DFT results

r2SCAN+rVV10 predicts that Cs2PbNpS4 [P2/m] has an EFG V_zz (Pb) of 3.88 ×10²¹ V/m² and a quadrupole asymmetry parameter for lead of 0.16.
r²SCAN predicts that Li4CdGe2S7 [Cc] has a heat of formation of -1.02 eV per atom.
r²SCAN gives LaYAg₂As₄ [#99] an imaginary part of the dielectric constant due to interband transitions at 0.5 eV of 24, an imaginary part of the dielectric constant due to interband transitions at 0.75 eV of 12, an imaginary part of the dielectric constant due to interband transitions at 1 eV of 11, an imaginary part of the dielectric constant due to interband transitions at 1.25 eV of 9.1, an imaginary part of the dielectric constant due to interband transitions at 1.5 eV of 8.0 and an imaginary part of the dielectric constant due to interband transitions at 2 eV of 12.
r2SCAN+U gives Cu3Mn2F12·12H2O [P-1] a heat of formation of -1.51 eV per atom.
r²SCAN predicts that Y₈Si₁₁ [#44] has a mean interband ε″ (800–2500 nm) of 31.
r2SCAN+U predicts that EuVF6 [R-3] has a per-atom electron population of the occupied F(2p) states of 5.6 and a DOS-weighted average of E − E_F over occupied F 2p states of -4.86 eV.
HSE predicts that Tl₅I₄Br [#71] has a calculated lowest direct bandgap of 2.57 eV, a calculated E_g (with SOC) of 2.23 eV and a calculated smallest same-k valence-to-conduction gap with SOC of 2.23 eV.
r²SCAN predicts that Cs₃IrF₇ [#127] has a distance between the nearest iridium and fluorine atoms of 1.93 Å and a distance between the nearest cesium and fluorine atoms of 2.95 Å.
r2SCAN+SOC predicts that Ba₂SrWN₄ [#31] has a valence-band spin splitting Δ_v of 0.00 meV, a valence-band spin-splitting coefficient α of 0.08 eV Å and a CB spin splitting of 0.00 meV.
r²SCAN predicts that Y₃Ru₂Zn₄ [#12] (remark: metallic, and in good metals electrons carry most of the heat) has a Pugh's ratio B/G of 2.76, a speed of sound (longitudinal) of 4.32 km/s, a transverse sound velocity of 2.14 km/s, a Debye sound velocity v_D of 2.40 km/s, a Debye temperature of 266 K and a minimum lattice thermal conductivity of 0.66 W/(m·K).
r2SCAN+rVV10 gives Ag₂AuSbTe₄ [#10] a per-atom electron population of the occupied Sb(5p) states of 2.8, a per-atom electron population of the occupied Te(5s) states of 1.9, a DOS-weighted average of E − E_F over occupied Te 5s states of -11.58 eV, a per-atom electron population of the occupied Te(5p) states of 4.4 and a DOS-weighted average of E − E_F over occupied Te 5p states of -3.18 eV.
r²SCAN gives Y₂RuRhZn [#44] an imaginary part of the dielectric constant due to interband transitions at 0.5 eV of 45, an imaginary part of the dielectric constant due to interband transitions at 0.75 eV of 60, an imaginary part of the dielectric constant due to interband transitions at 1 eV of 33, an imaginary part of the dielectric constant due to interband transitions at 1.25 eV of 25, an imaginary part of the dielectric constant due to interband transitions at 1.5 eV of 24 and an imaginary part of the dielectric constant due to interband transitions at 2 eV of 16.
r²SCAN predicts that PdPtZn₂ [#123] has a small-sphere absorption in water over the 400–700 nm range of 22 μm²/μm³ and a small-sphere absorption in water over the 700–1350 nm range of 5.3 μm²/μm³.
r²SCAN predicts that Ca₂Pt₆P [#12] has a plasma energy ħω_p of 4.10 eV, a √⟨v_F²⟩ of 5.33 ×10⁵ m/s, a ρλ of 16.3 ×10⁻¹⁶ Ω m², a lowest plasma frequency ω_p of 3.55 eV, a largest principal plasma frequency of 4.85 eV and a product of resistivity and electron mean free path along the most favourable axis of 11.7 ×10⁻¹⁶ Ω m².
r2SCAN+SOC gives Na2HPO3·5H2O [Pmn21] a r2SCAN+SOC band gap of 6.04 eV.
r²SCAN predicts that ScTi₂V [#123] has a mean interband ε″ (800–2500 nm) of 29.